First-principles data

Formula; Space group; Case; Method; Result
KAgMgSeS; P-1, No. 2; -; r2SCAN+D3(BJ); effective mass of electrons 0.44 m0
AgSn2; P63/mmc, No. 194; -; HSE06; formation energy 0.15 eV atom⁻¹
MgAl2Se3S; Cm, No. 8; -; r2SCAN; "mean electronic dielectric constant ε∞ 4.750; long-wavelength refractive index n∞ averaged over polarisation directions 2.179"
LaIrGa5; P4/mmm; -; PBEsol; bulk modulus B 96 GPa
SrMgAu2; P4/mmm, No. 123; -; r2SCAN; "mean density of states in a window of roughly ±0.2 eV centred on EF 0.439 states/eV per atom; polarization-averaged intraband plasma energy 6.420 eV; free-carrier plasma energy in the ab plane 6.542 eV; free-carrier plasma energy in the c direction 6.167 eV; orientation-averaged ρλ product 11.29 10⁻¹⁶ Ω m²; ρλ perpendicular to the c-axis 11.36 10⁻¹⁶ Ω m²"
Mg2YPd2; I4/mmm, No. 139; -; PET-OMat-S (machine-learned potential); "Hill shear modulus 17.81 GPa; Young's modulus E in the Hill approximation 49.49 GPa; c11 83.13 GPa; c12 71.39 GPa; c13 60.27 GPa; c33 128.5 GPa"
ZnAl2SnAs4; I-42m, No. 121; -; vdW-DF3-opt1; formation energy -0.36 eV atom⁻¹
RuB; P63/mmc, No. 194; -; r2SCAN; atomic volume 10.1 Å³/atom
ordered Mg0.5Cd0.25Zn0.25O; R-3m, No. 166; at 15 GPa; N12; atomic volume 9.4 Å³/atom
ordered Mg0.25Cd0.5Zn0.25O; Pmm2, No. 25; -; r2SCAN; formation energy -1.68 eV atom⁻¹
K2CdBr2Cl2; C2/m, No. 12; -0.75% biaxial strain in the (001) plane; r2SCAN; lowest zone-center optical phonon frequency (negative if imaginary) 53.31 cm⁻¹
Ti2MoZn; Fm-3m, No. 225; -; PET-OMat-S (machine-learned potential); lowest zone-center optical phonon frequency (negative if imaginary) 160.0 cm⁻¹